* KRbNiO2 (Cmcm): DFT-PBE (remark: doubtful) m_e* 7.09 m_0
* BN(110) surface (F4̄3m), 8.9 Å thin film: DFT-PBEsol mean distance to the closest neighbouring atom 1.520 Å, film thickness measured between the outermost atomic centers 7.648 Å, closest atom–atom distance 1.454 Å
* ordered Sn₀.₂₅Si₀.₇₅O₂ (P2/m): HSE06@PBE calculated largest gap near E_F 4.647 eV, calculated ε(lowest unoccupied) − ε(highest occupied) 4.647 eV
* ZnGePAs (R3m), (11-20) surface, 6.0 Å film: DFT-PBE surface energy 0.5 J/m²
* Cs₂Se₃ (cesium selenide) (Cmc2₁): PW91 hole effective mass (harmonic mean over directions) 2.515 m_0
* BaPtSb (P-6m2), Bi substituting for Sb, 1 in 8: DFT-PBEsol (remark: doubtful) near-Fermi-level density of states (DOS, window half-width ≈ 0.4 eV) 0.564 states/eV per atom
* La₂FeAlO₆ (lanthanum iron aluminum oxide) (R3̄), neutral Fe antisite on the La site (Fe_La), 40-atom simulation cell: DFT-PBE (remark: not the ground state; doubtful) total spin moment per cell 25 Bohr magnetons
* ordered InTe₀.₅S₀.₅(100) surface (Pmn2₁), 6.3 Å thin film: hybrid DFT (HSE06) (remark: doubtful: the step to a band edge, which was taken from another method's bands, may not hold here) calculated lowest direct band-gap energy E_dir 0.801 eV
* Ga2AlAs3 (P3m1), neutral Ga-on-As antisite (next to 1 Al and 3 Ga), 54-atom cell: hybrid DFT (HSE06) (remark: doubtful) total spin moment per cell 2 Bohr magnetons
* Pd₂PtNi₃Ge₂Si (Pm): DFT-PBE formation enthalpy -0.4 eV atom⁻¹
* ordered WSe₀.₂₅S₁.₇₅ (R3m), 2D slab, 1-layer-thick film: PET-MAD-S 1.6+D3(BJ) (machine-learned potential) cleavage energy 0.5 J/m²
* MnCoGe2 (C2/m), (100) surface, 5.5 Å film: DFT-PBEsol surface energy 1.9 J/m²